Computed values

At the PBEsol+SOC level, the MnFeAl4 (101) surface (space group P4/mmm, tetragonal) (5.6 Å film) (remark: doubtful) shows a density of states within about 0.2 eV of the Fermi level of 0.794 states/eV per atom, a largest spin moment on one atom of 2.690 μB and a largest orbital moment on one atom, in size of 0.050 μB.

At the DFT (LDA) level, Co2NiTe6 (space group P-31m) (remark: doubtful: the k-mesh, or the interpolation on it, may be too coarse) shows a density of states within about 0.2 eV of the Fermi level of 0.508 states/eV per atom.

At the GAM level, the Sc2TiZn3 (110) surface (space group P4/mmm, tetragonal) (4.6 Å film) shows a density of states within about 0.2 eV of the Fermi level of 1.483 states/eV per atom.

According to r2SCAN+SOC, RaWF6 (space group R-3m, rhombohedral) (remark: doubtful: it relaxed to a cell whose proportions differ from the given one's by over 8%) has a density of states within about 0.2 eV of the Fermi level of 1.386 states/eV per atom.

According to DFT-r2SCAN, Ta3Ru4Al (space group P4/mmm) has a density of states within about 0.2 eV of the Fermi level of 0.575 states/eV per atom.

At the DFT-HSE06 level, the TiAu9 (010) surface (space group C2/m, monoclinic) (4.0 Å film) (remark: doubtful) shows a density of states within about 0.2 eV of the Fermi level of 0.312 states/eV per atom.

At the DFT-PBEsol level, the (001) surface of Ca3Ni4In4 (space group I-43m) (11.5 Å film) shows a density of states within about 0.2 eV of the Fermi level of 0.693 states/eV per atom.

At the DFT-r2SCAN level, the SrMg2Rh (11-20) surface (space group R3m, rhombohedral) (11.5 Å film) shows a density of states within about 0.2 eV of the Fermi level of 0.517 states/eV per atom.

At the DFT-r2SCAN level, the LaHfAu2Ga2 (11-20) surface (space group P-6m2, hexagonal) (4.4 Å film) shows a density of states within about 0.2 eV of the Fermi level of 1.095 states/eV per atom.

According to DFT-PBEsol, the (110) surface of ZnInSn (space group F-43m) (4.6 Å film) (remark: doubtful) has a density of states within about 0.2 eV of the Fermi level of 0.542 states/eV per atom.

At the DFT-PBEsol level, the NbVMo3 (001) surface (space group Cmcm, orthorhombic) (6.6 Å film) shows a density of states within about 0.2 eV of the Fermi level of 1.084 states/eV per atom.

According to DFT-PBEsol, a (101) thin film of NbIr (about 9 Å thick) has a density of states within about 0.2 eV of the Fermi level of 0.878 states/eV per atom.

According to DFT-PBEsol, V8Ir (space group I4/mmm, tetragonal) has a density of states within about 0.2 eV of the Fermi level of 1.084 states/eV per atom, a shear modulus (Hill average) of 64.21 GPa, a Young's modulus (Hill average) of 175.8 GPa, an elastic constant C11 of 343.5 GPa, an elastic constant C12 of 155.7 GPa and an elastic constant C13 of 171.4 GPa.

At the r2SCAN+rVV10 level, Mg3PdGa2Al3 (space group P-62m) shows a density of states within about 0.2 eV of the Fermi level of 0.339 states/eV per atom.

According to r2SCAN+D3(BJ), V4ZnAlC2 (space group P-6m2, hexagonal) has a density of states within about 0.2 eV of the Fermi level of 0.599 states/eV per atom.

At the r2SCAN-L level, TaMnRuGa (space group F-43m, cubic) shows a density of states within about 0.2 eV of the Fermi level of 0.777 states/eV per atom, a mean Fermi velocity of 2.022 10⁵ m/s, a spin polarisation near the Fermi level of -88.91 % and a largest spin moment on one atom of 1.039 μB.